First-principles data

Crystal & Symmetry & Case & Theory & Net spin moment of the cell [μB] & Largest spin moment on one atom [μB] \\
\hline
ordered Mg₀.₆₂₅Zn₀.₃₇₅O & R3̄m, No. 166 & Mg-site Cu (CuMg) (site 2 of 3), with 20% copper & DFT-r2SCAN & 1 & 0.661 \\